{"compound": "C13H10Cl2N2PtS", "space_group": "P-1", "method": "r2SCAN with spin–orbit coupling", "spin-orbit-induced spin splitting in the valence band [meV]": 0.00, "valence-band spin-splitting coefficient α [eV Å]": 0.00, "spin splitting of the conduction band [meV]": 0.00, "conduction band spin splitting parameter αc [eV Å]": 0.00}
{"compound": "Se2Br", "space_group": "C2/m, monoclinic", "method": "r2SCAN with spin–orbit coupling", "spin-orbit-induced spin splitting in the valence band [meV]": 0.00, "valence-band spin-splitting coefficient α [eV Å]": 0.00, "spin splitting of the conduction band [meV]": 0.00, "conduction band spin splitting parameter αc [eV Å]": 0.00}
{"compound": "Li2Te2O5", "space_group": "P21/c", "method": "r2SCAN with spin–orbit coupling", "spin-orbit-induced spin splitting in the valence band [meV]": 0.00, "valence-band spin-splitting coefficient α [eV Å]": 0.00, "spin splitting of the conduction band [meV]": 0.00, "conduction band spin splitting parameter αc [eV Å]": 0.00}
{"compound": "CdBe2Se3", "space_group": "Fdd2, orthorhombic", "method": "r2SCAN with spin–orbit coupling", "spin-orbit-induced spin splitting in the valence band [meV]": 0.00, "valence-band spin-splitting coefficient α [eV Å]": 0.10, "spin splitting of the conduction band [meV]": 0.00}
{"compound": "BiSbO3", "space_group": "Pnnm, orthorhombic", "method": "r2SCAN with spin–orbit coupling", "spin-orbit-induced spin splitting in the valence band [meV]": 0.00, "valence-band spin-splitting coefficient α [eV Å]": 0.00, "spin splitting of the conduction band [meV]": 0.00, "conduction band spin splitting parameter αc [eV Å]": 0.00}
{"compound": "Fr2LiBiBr6", "space_group": "Fm-3m, cubic", "method": "r2SCAN with spin–orbit coupling", "spin-orbit-induced spin splitting in the valence band [meV]": 0.00, "valence-band spin-splitting coefficient α [eV Å]": 0.00, "spin splitting of the conduction band [meV]": 0.00, "conduction band spin splitting parameter αc [eV Å]": 0.00}
{"compound": "Cs2Sn(IO3)6", "space_group": "R-3, rhombohedral", "method": "r2SCAN with spin–orbit coupling", "spin-orbit-induced spin splitting in the valence band [meV]": 0.00, "valence-band spin-splitting coefficient α [eV Å]": 0.00, "spin splitting of the conduction band [meV]": 0.00, "conduction band spin splitting parameter αc [eV Å]": 0.00}
{"compound": "PdS2O5", "space_group": "Cmcm, orthorhombic", "method": "r2SCAN with spin–orbit coupling", "spin-orbit-induced spin splitting in the valence band [meV]": 0.00, "valence-band spin-splitting coefficient α [eV Å]": 0.00, "spin splitting of the conduction band [meV]": 0.00, "conduction band spin splitting parameter αc [eV Å]": 0.00}
{"compound": "PtGeTe", "space_group": "Pca2_1, orthorhombic", "method": "r2SCAN with spin–orbit coupling", "spin-orbit-induced spin splitting in the valence band [meV]": 120, "spin splitting of the conduction band [meV]": 37}
{"compound": "Ba3Y2WO9", "space_group": "Immm", "method": "r2SCAN with spin–orbit coupling", "spin-orbit-induced spin splitting in the valence band [meV]": 0.00, "valence-band spin-splitting coefficient α [eV Å]": 0.00, "spin splitting of the conduction band [meV]": 0.00, "conduction band spin splitting parameter αc [eV Å]": 0.00}
{"compound": "C13H12N4O3S", "space_group": "P2_1/m, monoclinic", "method": "r2SCAN with spin–orbit coupling", "spin-orbit-induced spin splitting in the valence band [meV]": 0.00, "valence-band spin-splitting coefficient α [eV Å]": 0.00, "spin splitting of the conduction band [meV]": 0.00, "conduction band spin splitting parameter αc [eV Å]": 0.00}
{"compound": "C20H22Mo2N2O8", "space_group": "P-1, triclinic", "method": "r2SCAN with spin–orbit coupling", "spin-orbit-induced spin splitting in the valence band [meV]": 0.00, "valence-band spin-splitting coefficient α [eV Å]": 0.00, "spin splitting of the conduction band [meV]": 0.00, "conduction band spin splitting parameter αc [eV Å]": 0.00}
{"compound": "ordered W0.25Mo0.75S2", "space_group": "P-6m2, hexagonal", "method": "r2SCAN with spin–orbit coupling", "spin-orbit-induced spin splitting in the valence band [meV]": 0.00, "spin splitting of the conduction band [meV]": 12}
{"compound": "Ba2GaSbS5", "space_group": "Pnma, orthorhombic", "method": "r2SCAN with spin–orbit coupling", "spin-orbit-induced spin splitting in the valence band [meV]": 0.00, "valence-band spin-splitting coefficient α [eV Å]": 0.00, "spin splitting of the conduction band [meV]": 0.00, "conduction band spin splitting parameter αc [eV Å]": 0.00}
{"compound": "alpha-Y2Si2O7", "space_group": "P-1", "method": "r2SCAN with spin–orbit coupling", "spin-orbit-induced spin splitting in the valence band [meV]": 0.00, "valence-band spin-splitting coefficient α [eV Å]": 0.00, "spin splitting of the conduction band [meV]": 0.00, "conduction band spin splitting parameter αc [eV Å]": 0.00}
{"compound": "Ca2LaSbO6", "space_group": "P2_1/c, monoclinic", "method": "r2SCAN with spin–orbit coupling", "spin-orbit-induced spin splitting in the valence band [meV]": 0.00, "valence-band spin-splitting coefficient α [eV Å]": 0.00, "spin splitting of the conduction band [meV]": 0.00, "conduction band spin splitting parameter αc [eV Å]": 0.00}
{"compound": "InS", "space_group": "C2/m", "method": "r2SCAN with spin–orbit coupling", "spin-orbit-induced spin splitting in the valence band [meV]": 0.00, "valence-band spin-splitting coefficient α [eV Å]": 0.00, "spin splitting of the conduction band [meV]": 0.00, "conduction band spin splitting parameter αc [eV Å]": 0.00}
{"compound": "C6H16Cl2GeN8", "space_group": "C2/c", "method": "r2SCAN with spin–orbit coupling", "spin-orbit-induced spin splitting in the valence band [meV]": 0.00, "valence-band spin-splitting coefficient α [eV Å]": 0.00, "spin splitting of the conduction band [meV]": 0.00, "conduction band spin splitting parameter αc [eV Å]": 0.00}
{"compound": "In4SeS3", "space_group": "Pmn21", "method": "r2SCAN with spin–orbit coupling", "spin-orbit-induced spin splitting in the valence band [meV]": 4, "valence-band spin-splitting coefficient α [eV Å]": 0.09, "spin splitting of the conduction band [meV]": 0.00}
{"compound": "SrCuScSe3", "space_group": "Pnma, orthorhombic", "method": "r2SCAN with spin–orbit coupling", "spin-orbit-induced spin splitting in the valence band [meV]": 0.00, "valence-band spin-splitting coefficient α [eV Å]": 0.00, "spin splitting of the conduction band [meV]": 0.00, "conduction band spin splitting parameter αc [eV Å]": 0.00}
{"compound": "Tl3Sr2PaS6", "space_group": "C2/m, monoclinic", "method": "r2SCAN with spin–orbit coupling", "spin-orbit-induced spin splitting in the valence band [meV]": 0.00, "valence-band spin-splitting coefficient α [eV Å]": 0.00, "spin splitting of the conduction band [meV]": 0.00, "conduction band spin splitting parameter αc [eV Å]": 0.00}
{"compound": "mixed-valence perovskite CsAuCl3", "method": "r2SCAN with spin–orbit coupling", "spin-orbit-induced spin splitting in the valence band [meV]": 0.00, "valence-band spin-splitting coefficient α [eV Å]": 0.00, "spin splitting of the conduction band [meV]": 0.00, "conduction band spin splitting parameter αc [eV Å]": 0.00}
{"compound": "Zr2O(AsO4)2", "space_group": "Cmce, orthorhombic", "method": "r2SCAN with spin–orbit coupling", "spin-orbit-induced spin splitting in the valence band [meV]": 0.00, "valence-band spin-splitting coefficient α [eV Å]": 0.00, "spin splitting of the conduction band [meV]": 0.00, "conduction band spin splitting parameter αc [eV Å]": 0.00}
{"compound": "At2Br", "space_group": "C2, monoclinic", "method": "r2SCAN with spin–orbit coupling", "spin-orbit-induced spin splitting in the valence band [meV]": 27, "valence-band spin-splitting coefficient α [eV Å]": 0.20, "spin splitting of the conduction band [meV]": 190}